Relaxed structures from a DFT study of these cases:
- N on O's site with added H near the interface of amorphous Al2O3 on amorphous InGa3Zn2O8
- N on O's site near the interface of amorphous Al2O3 on amorphous InGa3Zn2O8

They can include metastable forms and reference structures, such as a clean host or a free molecule. Learned potentials proposed many of the starting structures, and made any amorphous part.

A periodic cell (Al52Ga30HIn10NO157Zn20, charge +5, net moment 1 μB), relaxed in r2SCAN:
271
Lattice="11 0 0 0 11 0 0 0 25.3497" pbc="T T T"
O 7.873 9.381 0.197
Ga 8.293 3.898 0.255
O 0.3 9.876 0.279
In 2.545 3.85 0.393
O 5.511 7.084 0.401
Zn 7.51 0.315 0.649
Zn 3.658 0.639 0.7
Ga 5.543 5.204 0.933
Ga 9.59 9.092 0.911
Ga 3.414 7.263 1.018
O 8.887 5.479 1.074
O 5.932 3.229 1.18
O 3.681 5.396 1.198
In 10.948 6.17 1.237
O 1.511 7.686 1.214
O 9.005 2.831 1.607
O 0.411 0.998 1.748
O 3.063 2.278 1.666
Zn 10.947 2.872 1.671
O 3.304 10.088 1.761
Zn 1.466 9.639 1.895
O 8.988 10.555 2.116
O 6.265 0.388 2.168
O 0.724 4.486 2.341
O 9.833 7.782 2.305
Ga 6.036 2.126 2.619
Zn 8.252 6.407 2.697
O 6.005 5.546 2.768
O 3.961 7.775 2.763
O 7.195 8.025 2.932
Ga 10.305 0.392 3.095
Zn 8.699 3.668 3.266
Ga 2.813 2.03 3.443
Ga 5.624 7.295 3.405
In 7.288 10.02 3.402
Ga 3.885 9.909 3.47
O 0.36 9.829 3.571
O 4.637 2.604 3.85
Zn 4.723 4.631 3.854
O 0.914 6.757 3.918
Ga 10.653 8.09 3.935
O 7.241 2.49 3.983
Ga 1.231 4.859 4.066
O 2.903 0.384 4.17
O 9.971 1.83 4.25
O 8.728 5.269 4.252
Zn 2.764 7.173 4.28
O 5.452 9.783 4.41
O 1.727 2.978 4.555
O 3.087 5.254 4.7
O 2.997 8.919 5.032
Zn 1.602 10.311 5.044
O 8.536 10.695 4.964
Ga 8.287 1.539 5.211
O 5.25 7.238 5.23
Ga 5.471 2.514 5.543
O 5.884 4.326 5.634
O 9.949 8.043 5.61
Zn 10.738 2.893 5.733
O 0.479 4.725 5.815
Ga 4.67 8.876 5.978
In 7.821 4.993 6.125
O 6.647 1.28 6.25
O 8.772 2.915 6.476
In 2.416 3.926 6.491
Zn 4.832 5.865 6.455
Zn 10.635 6.345 6.493
O 0.595 10.395 6.643
O 4 2.471 6.714
In 8.951 9.544 6.661
O 4.493 10.463 7.016
O 6.948 9.152 7.234
O 0.911 2.467 7.359
O 1.146 7.138 7.419
Ga 6.274 10.854 7.412
Zn 1.696 0.702 7.46
O 9.077 5.837 7.489
Ga 0.773 8.865 7.694
O 3.589 5.137 7.787
O 6.254 6.014 7.807
O 4.176 8.04 7.813
O 8.642 0.256 8.105
Ga 4.376 1.917 8.416
In 7.905 2.249 8.372
Zn 2.734 6.793 8.392
O 10.037 8.981 8.435
Ga 3.793 9.777 8.669
O 6.024 1.161 8.776
O 3.04 0.752 8.851
In 6.108 7.843 8.854
O 1.985 9.419 8.928
Ga 5.384 4.826 9.021
Ga 0.203 2.675 9.064
O 7.032 3.945 9.199
Zn 8.665 5.091 9.184
O 9.527 3.226 9.528
O 4.351 3.287 9.65
O 1.404 3.931 9.719
O 5.347 9.678 9.715
O 0.062 0.926 9.783
Ga 9.467 7.988 9.835
Ga 9.452 10.954 9.778
O 7.715 7.582 10.142
Zn 1.699 10.993 10.205
O 5.043 6.199 10.273
O 9.934 6.299 10.402
Zn 6.195 0.225 10.572
O 2.077 6.867 10.635
O 8.112 0.945 10.705
Ga 2.84 3.231 10.659
O 9.859 9.502 10.987
In 0.589 5.322 11.121
O 2.772 9.881 11.328
Ga 3.691 6.226 11.443
O 2.33 1.676 11.477
In 9.051 2.608 11.628
Zn 8.134 6.516 11.722
O 5.695 4.065 11.936
Ga 2.058 8.358 11.863
O 3.056 4.547 11.99
O 10.977 3.449 12.092
O 8.295 4.673 12.113
O 5.256 0.868 12.197
Zn 3.495 0.208 12.491
Ga 0.965 1.579 12.757
O 3.512 7.504 12.787
Ga 9.88 9.194 12.82
O 10.162 1.129 12.973
O 8.349 8.063 13.016
O 0.571 8.336 13.013
N 5.545 3.897 13.059
O 0.637 5.71 13.238
O 7.626 2.5 13.501
O 1.849 0.129 13.609
Ga 6.326 1.179 13.607
Zn 3.358 3.798 13.724
Al 0.278 4.098 13.792
Al 8.105 4.228 13.775
O 1.578 2.85 13.994
Al 0.643 7.085 14.315
Ga 7.207 8.768 14.282
O 6.811 10.546 14.363
O 9.681 4.049 14.507
O 9.758 9.947 14.511
Al 3.769 7.559 14.558
O 7.46 5.596 14.717
Ga 9.769 0.818 14.769
O 4.174 5.737 14.858
O 5.738 7.71 14.941
O 3.448 9.315 15.086
O 2.128 6.926 15.219
Al 2.08 10.53 15.23
O 5.645 1.616 15.35
O 10.259 7.314 15.396
Al 5.817 5.861 15.516
H 7.457 2.702 15.732
O 3.275 3.508 15.684
O 10.774 2.017 15.843
O 0.877 4.399 15.783
Al 8.648 6.587 15.821
Al 1.594 2.554 15.897
Al 2.585 5.298 15.9
O 8.101 8.366 15.988
O 8.459 0.621 16.068
Al 10.069 9.017 16.083
O 0.774 9.67 16.095
Al 6.674 0.303 16.151
O 2.441 1.006 16.162
Al 10.1 3.78 16.26
Al 4.743 2.777 16.398
O 8.052 3.089 16.393
O 5.765 4.245 16.482
Al 4.149 9.369 16.721
O 9.111 5.216 16.839
O 5.812 9.891 16.753
O 6.884 6.403 17.016
Al 6.418 8.192 16.982
Al 7.365 4.589 17.224
O 4.447 7.696 17.207
Al 8.534 1.689 17.548
O 2.852 5.403 17.642
O 2.982 10.111 17.679
O 6.824 1.257 17.783
O 1.519 2.725 17.836
O 4.311 1.951 17.92
Al 1.25 9.535 17.868
O 9.832 3.134 18.044
Al 2.755 0.905 18.106
O 10.318 9.027 18.065
O 1.567 7.8 18.18
Al 3.186 7.053 18.326
O 0.99 0.231 18.483
Al 1.668 4.389 18.518
O 0.248 5.407 18.501
O 9.532 0.746 18.59
Al 0.023 1.803 18.608
O 7.002 8.404 18.61
Al 9.549 4.881 18.947
Al 10.955 7.203 18.912
O 7.626 4.741 18.956
O 9.197 6.729 19.008
Al 5.651 1.622 19.068
Al 7.452 6.736 19.06
Al 9.605 10.175 19.375
O 4.731 9.111 19.759
Al 6.43 9.628 19.848
O 3.044 0.652 19.921
O 3.606 6.695 19.979
O 6.116 6.334 20.131
O 6.243 2.857 20.186
O 2.115 4.207 20.212
O 6.007 0.397 20.269
O 0.553 1.911 20.275
O 8.145 10.003 20.257
Al 1.23 0.134 20.419
O 1.982 9.437 20.409
Al 6.241 4.602 20.603
O 0.314 7.242 20.637
O 9.899 4.606 20.66
Al 3.639 10.096 20.759
O 10.612 10.332 20.765
Al 5.029 7.611 20.944
Al 3.107 5.43 21.058
Al 1.444 2.94 21.315
O 4.54 4.47 21.449
Al 6.799 1.617 21.526
O 6.464 8.668 21.45
Al 0.173 5.687 21.608
Al 1.74 8.04 21.565
O 3.596 8.413 21.943
O 8.432 2.338 21.961
O 7.317 4.859 22.032
Al 7.839 9.61 21.968
Al 8.969 4.175 22.127
O 1.927 6.212 22.084
O 1.241 0.296 22.225
O 2.791 2.41 22.341
O 0.535 3.95 22.409
O 4.085 10.921 22.417
Al 10.799 10.189 22.572
O 7.131 0.1 22.701
Al 4.287 3.243 22.679
O 5.76 2.317 22.824
O 9.86 5.921 22.808
O 5.168 6.655 22.794
O 9.279 9.048 22.771
O 0.892 8.763 23.038
Al 2.657 0.759 23.05
Al 6.623 5.829 23.353
Al 4.263 8.002 23.521
Al 5.503 10.851 23.498
Al 8.864 1.737 23.582
Al 9.361 7.426 23.552
O 10.169 0.555 23.869
O 9.375 3.576 23.946
O 7.644 7.153 23.953
Al 0.139 3.959 24.096
O 5.498 9.175 24.096
O 4.193 3.492 24.419
O 2.231 0.494 24.702
Al 5.824 2.58 24.75
O 6.663 4.62 24.717
O 2.952 7.95 24.658
Al 1.125 8.348 24.791
O 5.235 0.853 24.927
O 7.628 1.934 24.854
O 0.986 5.173 25.008
O 10.347 7.667 25
Al 6.673 8.215 25.032
O 0.673 2.596 25.087
Al 0.535 0.731 25.243

A periodic cell (Al52Ga30HIn10NO157Zn20, charge +4, net moment 2 μB), relaxed in r2SCAN:
271
Lattice="11 0 0 0 11 0 0 0 25.3497" pbc="T T T"
Ga 8.279 3.874 0.2
O 7.822 9.377 0.187
O 0.273 9.856 0.247
In 2.535 3.841 0.377
O 5.506 7.078 0.425
Zn 7.439 0.319 0.653
Zn 3.639 0.633 0.703
Ga 9.551 9.089 0.872
Ga 5.531 5.204 0.97
O 8.855 5.45 1.041
Ga 3.408 7.253 1.018
O 5.896 3.233 1.181
O 3.663 5.388 1.175
In 10.916 6.162 1.225
O 1.49 7.672 1.198
O 9.042 2.779 1.497
Zn 10.981 2.84 1.603
O 0.401 0.963 1.707
O 3.032 2.269 1.678
O 3.269 10.108 1.805
Zn 1.437 9.621 1.86
O 8.943 10.548 2.079
O 6.24 0.418 2.229
O 0.673 4.463 2.317
O 9.784 7.781 2.261
Zn 8.184 6.385 2.632
Ga 6.028 2.176 2.652
O 5.965 5.555 2.821
O 3.936 7.748 2.778
Ga 10.264 0.385 3.044
O 7.179 7.989 3.008
Zn 8.816 3.627 3.154
In 7.257 9.996 3.406
Ga 2.801 2.023 3.459
Ga 5.588 7.315 3.518
O 0.316 9.818 3.528
Ga 3.852 9.881 3.505
O 4.614 2.644 3.881
O 7.292 2.6 3.925
Zn 4.685 4.685 3.943
O 0.834 6.738 3.872
Ga 10.585 8.076 3.901
Ga 1.13 4.832 4.052
O 8.801 5.24 4.124
O 9.949 1.833 4.184
O 2.939 0.395 4.255
Zn 2.69 7.127 4.257
O 5.422 9.601 4.41
O 1.668 2.941 4.554
O 2.977 5.22 4.642
O 8.552 10.698 4.908
O 2.938 8.87 5.013
Zn 1.535 10.263 4.976
Ga 8.237 1.532 5.133
O 5.18 7.104 5.342
Ga 5.359 2.513 5.598
O 9.935 8.1 5.593
Zn 10.799 2.749 5.72
O 5.88 4.291 5.763
O 0.345 4.701 5.782
In 7.927 4.808 5.94
O 6.525 1.169 6.002
Ga 4.561 8.764 6.021
O 8.749 2.822 6.449
In 2.301 4.013 6.499
Zn 10.613 6.394 6.516
Zn 4.872 5.776 6.731
In 8.969 9.594 6.655
O 0.866 10.552 6.7
O 3.897 2.408 6.784
O 4.378 10.436 6.98
Zn 2.298 0.832 7.115
O 6.948 9.217 7.165
O 1.026 2.397 7.294
O 1.133 7.255 7.345
Ga 6.167 10.883 7.285
O 8.961 5.83 7.359
O 3.352 5.202 7.747
Ga 0.847 8.997 7.689
O 4.227 8.033 7.866
O 8.803 0.272 8.014
O 6.106 5.95 8.209
In 8.082 2.209 8.441
Ga 4.472 2.044 8.524
Zn 2.653 6.85 8.463
O 10.095 9.054 8.453
O 6.119 1.221 8.642
Ga 3.846 9.771 8.737
In 6.262 7.93 8.773
O 3.199 0.782 8.921
Ga 0.409 2.556 9.031
O 2.063 9.351 8.995
Zn 8.95 5.079 9.124
O 9.755 3.202 9.421
O 7.36 3.884 9.463
Ga 5.814 4.81 9.609
O 5.484 9.719 9.639
O 1.567 3.842 9.704
Ga 9.597 10.886 9.692
O 0.176 0.878 9.844
O 4.541 3.387 9.777
Ga 9.615 7.937 9.853
O 7.854 7.508 10.038
O 10.278 6.264 10.082
Zn 1.821 10.992 10.188
Zn 6.349 0.239 10.511
O 8.231 0.985 10.534
Ga 2.971 3.252 10.729
O 2.35 6.846 10.65
O 5.541 6.035 11.01
O 9.883 9.467 10.973
In 0.767 5.3 11.098
O 2.902 9.863 11.307
O 2.46 1.699 11.543
In 9.104 2.673 11.55
Ga 3.871 6.204 11.693
Zn 7.613 6.503 11.687
Ga 2.146 8.36 11.868
O 0.009 3.492 12.041
O 3.029 4.579 12.041
O 5.383 0.709 12.126
O 8.3 4.73 12.051
Zn 3.597 0.181 12.495
Ga 1.007 1.537 12.732
Ga 9.842 9.147 12.793
O 10.214 1.125 12.871
O 3.535 7.559 12.906
O 8.231 8.091 12.944
O 0.588 8.34 12.954
N 5.212 3.284 13.168
O 0.682 5.721 13.216
O 5.942 4.256 13.432
O 7.847 2.384 13.516
O 1.923 0.111 13.576
Ga 6.323 1.291 13.562
Zn 3.312 3.575 13.697
Al 0.235 4.119 13.748
Al 8.006 4.25 13.698
O 1.509 2.832 13.992
Al 0.649 7.105 14.277
Ga 7.187 8.831 14.267
O 9.698 9.99 14.432
O 6.769 10.599 14.359
O 9.632 4.137 14.451
Ga 9.629 0.912 14.636
O 7.499 5.671 14.724
Al 3.745 7.603 14.691
O 4.145 5.819 14.97
O 5.751 7.762 15.001
O 3.428 9.364 15.145
Al 2.053 10.556 15.224
O 5.639 1.643 15.348
O 2.077 6.963 15.256
O 10.245 7.369 15.324
Al 5.825 5.856 15.471
H 7.451 2.737 15.698
O 3.225 3.52 15.693
O 10.686 2.054 15.782
O 0.836 4.408 15.778
Al 8.669 6.613 15.774
Al 1.518 2.58 15.89
Al 2.574 5.31 15.874
O 8.106 8.394 15.978
Al 10.01 9.077 16.017
Al 6.652 0.327 16.117
O 8.447 0.612 16.057
O 0.72 9.713 16.067
O 2.369 1.034 16.159
Al 10.037 3.803 16.198
Al 4.716 2.802 16.378
O 8.052 3.119 16.358
O 5.76 4.251 16.465
O 9.096 5.255 16.839
Al 4.123 9.439 16.78
O 5.79 9.936 16.774
Al 6.384 8.21 16.923
O 6.84 6.419 17.041
Al 7.348 4.614 17.201
O 4.38 7.75 17.203
Al 8.522 1.708 17.508
O 2.805 5.422 17.63
O 2.922 10.163 17.705
O 6.809 1.306 17.758
O 1.471 2.73 17.843
Al 1.187 9.568 17.837
O 4.277 1.967 17.905
O 9.804 3.159 18.022
Al 2.692 0.956 18.101
O 10.278 9.055 18.055
O 1.518 7.839 18.18
Al 3.128 7.073 18.296
O 0.928 0.253 18.491
Al 1.621 4.411 18.489
O 0.215 5.443 18.508
O 9.479 0.78 18.604
Al 10.969 1.83 18.62
O 6.95 8.429 18.574
O 7.59 4.742 18.942
Al 9.515 4.905 18.918
Al 10.904 7.238 18.901
Al 5.635 1.646 19.032
Al 7.397 6.755 18.993
O 9.148 6.75 19.007
Al 9.569 10.196 19.357
O 4.689 9.141 19.739
Al 6.397 9.643 19.812
O 2.986 0.689 19.927
O 3.569 6.714 19.951
O 6.086 6.353 20.109
O 5.975 0.413 20.238
O 6.206 2.868 20.177
O 2.093 4.211 20.182
O 8.11 10.005 20.238
O 0.501 1.923 20.288
Al 1.183 0.148 20.416
O 1.949 9.461 20.423
Al 6.229 4.619 20.564
O 9.868 4.608 20.636
O 0.272 7.263 20.63
Al 3.601 10.128 20.736
O 10.568 10.341 20.761
Al 4.99 7.631 20.9
Al 3.082 5.438 21.024
Al 1.429 2.953 21.289
O 4.514 4.48 21.431
O 6.417 8.682 21.43
Al 6.761 1.621 21.497
Al 1.713 8.044 21.543
Al 0.141 5.693 21.577
O 8.396 2.331 21.936
O 3.569 8.408 21.925
Al 7.805 9.606 21.941
O 7.288 4.855 22.013
Al 8.941 4.167 22.096
O 1.899 6.216 22.053
O 1.2 0.298 22.232
O 2.762 2.412 22.328
O 0.523 3.964 22.382
O 4.059 10.925 22.407
Al 10.764 10.176 22.557
O 7.108 0.099 22.687
Al 4.262 3.244 22.653
O 5.724 2.301 22.812
O 9.834 5.911 22.79
O 5.14 6.647 22.805
O 9.24 9.038 22.757
Al 2.628 0.761 23.036
O 0.864 8.754 23.026
Al 6.592 5.814 23.339
Al 9.33 7.414 23.529
Al 4.232 7.999 23.497
Al 5.479 10.851 23.485
Al 8.82 1.713 23.552
O 10.129 0.539 23.858
O 9.361 3.556 23.908
O 7.616 7.138 23.941
Al 0.123 3.948 24.064
O 5.463 9.17 24.084
O 4.161 3.468 24.401
O 2.226 0.468 24.694
Al 5.794 2.583 24.739
O 6.631 4.602 24.703
O 2.937 7.945 24.655
O 7.589 1.933 24.829
Al 1.102 8.327 24.771
O 5.231 0.837 24.94
O 0.684 2.573 25.031
O 0.957 5.153 25.003
O 10.317 7.651 24.978
Al 6.638 8.202 25.009
Al 0.517 0.707 25.203

A periodic cell (Al52Ga30HIn10NO157Zn20, charge +5, net moment 1 μB), relaxed in r2SCAN:
271
Lattice="11 0 0 0 11 0 0 0 25.3497" pbc="T T T"
Ga 8.246 3.903 0.213
O 7.783 9.396 0.215
O 0.275 9.891 0.29
In 2.491 3.845 0.399
O 5.461 7.082 0.427
Zn 7.376 0.327 0.629
Zn 3.652 0.692 0.748
Ga 9.527 9.136 0.892
Ga 5.503 5.201 0.952
Ga 3.386 7.234 1.005
O 8.821 5.479 1.066
O 5.874 3.245 1.18
O 3.637 5.379 1.206
In 10.88 6.192 1.226
O 1.475 7.699 1.222
O 9.004 2.826 1.528
Zn 10.941 2.891 1.639
O 0.387 1.026 1.723
O 3.014 2.307 1.739
Zn 1.465 9.626 1.88
O 3.209 10.335 2.038
O 8.934 10.583 2.09
O 6.223 0.451 2.239
O 0.638 4.522 2.345
O 9.758 7.814 2.286
Zn 8.16 6.466 2.628
Ga 6.048 2.21 2.652
O 3.914 7.794 2.734
O 5.967 5.57 2.792
Ga 10.263 0.416 3.041
O 7.124 8.062 2.967
Zn 8.766 3.771 3.129
Ga 5.552 7.325 3.427
In 7.251 10.05 3.418
Ga 2.793 2.058 3.514
O 0.307 9.843 3.529
Ga 3.838 10.093 3.696
O 4.63 2.67 3.89
O 7.309 2.661 3.921
Zn 4.659 4.709 3.887
O 0.847 6.794 3.916
Ga 10.573 8.102 3.905
Ga 1.147 4.898 4.07
O 8.807 5.353 4.136
O 10.012 1.853 4.198
Zn 2.707 7.204 4.202
O 5.437 9.78 4.511
O 2.86 0.534 4.567
O 1.69 3.045 4.562
O 3.011 5.3 4.662
O 8.558 10.742 4.912
O 2.952 8.928 5.035
Zn 1.42 10.191 5.034
Ga 8.314 1.603 5.099
O 5.211 7.186 5.269
Ga 5.449 2.613 5.574
O 10.026 8.182 5.635
Zn 10.869 2.807 5.716
O 5.929 4.385 5.737
O 0.408 4.768 5.829
O 6.612 1.276 6.004
In 7.965 4.914 5.968
Ga 4.591 8.791 6.019
O 8.816 2.922 6.404
In 2.378 4.096 6.514
Zn 10.691 6.462 6.524
Zn 4.922 5.881 6.656
In 9.065 9.672 6.671
Zn 2.518 0.866 6.829
O 3.996 2.459 6.778
O 0.964 10.563 6.806
O 4.425 10.491 6.97
O 1.167 2.422 7.247
Ga 6.219 10.933 7.171
O 7.057 9.309 7.252
O 9.03 5.944 7.355
O 1.176 7.282 7.437
O 3.48 5.263 7.774
O 4.327 8.087 7.847
Ga 0.898 9.022 7.792
O 9.053 0.39 7.917
O 6.231 6.062 8.086
In 8.163 2.239 8.357
Ga 4.539 2.004 8.504
Zn 2.745 6.91 8.481
O 6.204 1.201 8.608
O 10.133 9.105 8.585
Ga 3.93 9.816 8.715
In 6.37 7.988 8.826
O 3.274 0.756 8.928
Ga 0.528 2.6 8.954
Zn 9.069 5.125 9.058
O 2.182 9.292 9.069
O 9.86 3.258 9.343
O 7.408 3.951 9.292
Ga 5.811 4.825 9.365
Ga 9.768 10.896 9.61
O 4.586 3.392 9.705
O 1.63 3.895 9.726
O 5.488 9.707 9.756
O 0.288 0.98 9.872
Ga 9.698 8.029 10.096
Zn 1.858 10.961 10.121
O 10.274 6.295 10.205
O 7.915 7.607 10.197
Zn 6.544 0.216 10.409
O 8.362 0.979 10.41
Ga 3.04 3.29 10.715
O 2.425 6.852 10.709
O 5.589 6.003 10.834
O 10.155 9.612 11.067
In 0.825 5.357 11.164
In 9.296 2.639 11.389
O 2.812 9.91 11.443
Zn 7.586 6.174 11.502
O 2.641 1.726 11.597
Ga 3.985 6.199 11.651
O 5.778 3.57 12.043
Ga 2.289 8.307 12.002
Zn 3.901 0.218 12.068
O 5.635 0.815 12.054
O 0.153 3.504 12.059
O 8.244 4.372 12.07
O 3.168 4.577 12.065
O 10.276 1.13 12.696
Ga 1.083 1.7 12.663
Ga 10.795 10.05 12.786
O 3.707 7.494 12.937
N 5.418 3.252 13.084
O 0.776 8.392 13.082
O 7.737 7.271 13.202
O 0.571 5.783 13.287
O 1.359 10.976 13.476
Ga 6.425 1.041 13.661
O 7.984 2.055 13.732
Zn 3.432 3.83 13.832
Al 8.108 3.909 13.774
Al 0.305 4.143 13.83
H 7.522 6.464 13.751
O 1.609 2.873 13.987
O 9.598 10.099 14.18
Ga 7.102 8.572 14.338
O 9.696 3.93 14.446
O 6.953 5.02 14.421
Al 0.567 7.168 14.403
O 6.696 10.334 14.358
Ga 9.506 1.036 14.55
Al 3.721 7.486 14.751
O 4.087 5.626 14.958
O 5.649 7.578 15.1
O 3.248 9.275 15.099
Al 1.899 10.515 15.11
O 5.601 1.431 15.323
O 2.058 6.855 15.276
Al 5.762 5.606 15.562
O 10.261 7.569 15.557
O 3.271 3.427 15.75
O 10.7 1.935 15.77
O 0.852 4.324 15.799
Al 9.773 9.394 15.832
O 2.446 0.951 15.912
Al 1.58 2.474 15.866
Al 2.514 5.213 15.946
O 8.038 8.436 16.043
Al 6.572 0.085 16.123
O 8.502 0.164 16.121
O 0.525 9.873 16.069
Al 10.015 3.651 16.25
Al 4.733 2.62 16.393
O 8.327 2.902 16.636
O 5.784 4.049 16.608
O 9.075 5.175 16.633
Al 8.94 6.91 16.612
Al 3.925 9.407 16.745
O 5.61 9.785 16.738
Al 6.136 8.066 16.936
O 6.819 6.313 16.987
Al 7.465 4.372 17.152
O 4.204 7.687 17.16
Al 8.392 1.375 17.424
O 6.727 1.004 17.742
O 2.659 5.36 17.677
O 2.818 10.214 17.709
O 1.634 2.575 17.814
Al 1.066 9.657 17.812
O 4.288 1.834 17.925
O 10.402 3.486 18.123
Al 2.677 0.97 18.213
O 1.48 7.95 18.17
Al 2.976 7.021 18.288
O 10.287 9.171 18.277
Al 1.345 4.346 18.434
O 9.064 6.891 18.485
O 0.87 0.277 18.573
O 0.214 5.716 18.608
O 6.768 8.301 18.567
O 9.441 0.966 18.697
Al 0.013 1.871 18.652
O 7.724 4.762 18.874
Al 9.585 4.974 18.883
Al 7.27 6.615 18.899
Al 10.88 7.46 18.937
Al 5.636 1.571 19.041
Al 9.559 10.334 19.449
O 4.618 9.148 19.76
Al 6.338 9.594 19.793
O 3.524 6.708 19.92
O 2.946 0.686 20.011
O 6.204 2.859 20.139
O 1.954 4.199 20.135
O 6.026 6.258 20.095
O 8.059 9.956 20.187
O 5.962 0.391 20.284
O 0.475 1.936 20.341
Al 1.133 0.181 20.504
O 1.863 9.493 20.502
O 9.758 4.792 20.633
Al 6.104 4.571 20.655
O 0.067 7.409 20.696
Al 3.538 10.11 20.788
Al 2.968 5.419 20.934
Al 4.929 7.605 20.876
O 10.472 10.48 20.889
Al 1.365 2.994 21.323
O 4.397 4.465 21.423
O 6.384 8.637 21.411
Al 6.738 1.619 21.516
Al 0.033 5.784 21.564
Al 1.616 8.084 21.582
O 3.516 8.394 21.93
Al 7.758 9.601 21.917
O 8.374 2.356 21.959
O 7.226 4.845 22.045
O 1.795 6.244 21.959
Al 8.906 4.205 22.106
O 1.164 0.313 22.326
O 2.682 2.452 22.387
O 0.395 4 22.366
O 4.012 10.93 22.451
Al 10.706 10.223 22.645
O 7.062 0.095 22.682
Al 4.195 3.261 22.685
O 5.68 2.338 22.804
O 9.782 5.946 22.846
O 5.097 6.631 22.813
O 9.177 9.074 22.796
Al 2.6 0.789 23.09
O 0.803 8.775 23.079
Al 6.561 5.837 23.36
Al 4.199 7.996 23.493
Al 5.447 10.845 23.495
Al 8.814 1.763 23.582
Al 9.285 7.456 23.567
O 10.095 0.573 23.933
O 9.324 3.591 23.941
O 7.575 7.158 23.972
Al 0.084 4.006 24.071
O 5.427 9.169 24.091
O 4.132 3.476 24.433
Al 5.775 2.598 24.736
O 6.602 4.622 24.716
O 2.906 7.958 24.664
O 2.229 0.517 24.763
O 7.56 1.959 24.836
Al 1.071 8.356 24.805
O 5.226 0.843 24.951
O 0.663 2.631 25.047
O 0.94 5.204 25.005
O 10.275 7.697 25.019
Al 6.6 8.22 25.033
Al 0.508 0.752 25.243
